{"compound": "UHg2", "space_group": "P6/mmm", "method": "PET-OMat-S (machine-learned potential)", "lowest zone-center optical phonon frequency (negative if imaginary) [1/cm]": 44.93}